First-principles data

LMBJ run on Al3GaTe6 (P1) finished: directional harmonic mean hole mass ⟨1/m_h*⟩⁻¹ = 0.703 m_0
r2SCAN+SOC run on Rb2AuBr (Cmcm) finished: heat of formation = -1.17 eV atom⁻¹